Computed values

At the SevenNet-0+D3(BJ) (machine-learned potential) level, KRbAl2As2O in P-1 shows a heat of formation of -1.08 eV atom⁻¹.